Q: What does DFT-r2SCAN give for a defect pair of hydrogen at an interstitial site and substitutional tin on the gallium site (Hᵢ–Sn_Ga) in monoclinic Ga₂O₃ (charge 0, at a 6-fold site of Ga, Cs symmetry, atom: the defect's H, with 2 Ga as neighbours)?
A: The Ga–H–Ga bond angle is 108 deg.